Simulation summary

LaH2I (space group P-3m1)
functional: rVV10
electron band mass: 1.04 m0

(11-20) Rb2LiRhBr6 surface (space group P-3m1), 7.3 Å film
functional: HSE06 hybrid DFT
E_vac − E_CBM: 3.6 eV

Ti2Ni2Al (space group P4/mbm), Co_Ni center, 1 in 12
functional: r2SCAN meta-GGA
energy of substitution: 0.4 eV

Zr2TiS4Se2 (space group Cm)
functional: r²SCAN+D3(BJ)
remark: doubtful
electron band mass: 0.70 m0

CoPtNi3Al3 (space group Amm2)
functional: SOGGA
V/N: 12 Å^3/atom

Y2Pt3CuGe4 (space group C222), Ir substituting for Pt (4-fold site), 1 in 9
functional: DFT (PBEsol)
density of states within about 0.4 eV of the Fermi energy: 0.456 states/eV per atom

(11-20) Sc2Pd3Sn2 surface (space group R3m), 4.5 Å film
functional: HISS
vacuum work function: 3.9 eV

MgZn7O8 (space group R3m)
functional: M06
computed largest eigenvalue gap in the neighborhood of the Fermi level: 3.376 eV
computed occupied-unoccupied gap: 3.376 eV

Hf3S4Se2, vanadium on the hafnium site in a sheet, 1 in 12
functional: HSE06 hybrid DFT
remark: doubtful
computed largest eigenvalue gap in the neighborhood of the Fermi level: 1.140 eV

Ti2GaC (space group R3m), Al_Ga center, 14.3% Al
functional: HSE06 hybrid DFT
density of states within about 0.4 eV of the Fermi energy: 0.259 states/eV per atom

Rb2ZrCl4Br2 (space group C2/m), In_Zr center, 1 in 4
functional: MS-B86bl
remark: doubtful
net magnetic moment of the simulation cell (spin only): 0.998 μ_B

Ti2BN (space group Cmcm)
functional: DFT-LDA
density of states within about 0.4 eV of the Fermi energy: 0.387 states/eV per atom